Simulation summary

With PBEsol, we obtain for the HfZrC₂ (010) surface in Pmmn, orthorhombic (4.6 Å film) a ⟨dNN⟩ of 2.198 Å, a geometric slab thickness excluding atomic radii of 2.234 Å and a shortest interatomic distance d_min of 2.193 Å.
With r2SCAN, we obtain for a neutral cesium vacancy (V_Cs) in monoclinic caesium dihydrogen phosphate in P2₁/m, monoclinic (32-atom cell) (remark: doubtful: the cell's symmetry or starting geometry may have kept it from a lower structure) a mean outward displacement of first-shell atoms from the defect site of -0.026 Å and a maximum host-atom displacement of 0.247 Å.
With PBEsol, we obtain for the (110) surface of CsCl-type MgPd in Pm-3m (6.8 Å film) a surface formation energy of 1.37 J/m².
With HSE06, we obtain for SiGe in P3̄m1, trigonal a computed electronic band gap of 0.68 eV. In the lab, Si0.5Ge0.5 (alloy, amorphous) shows an optical gap of 1.45 eV (film, hydrogenated a-Si,Ge:H, about 50 at.% Ge, glow discharge, Tauc plot).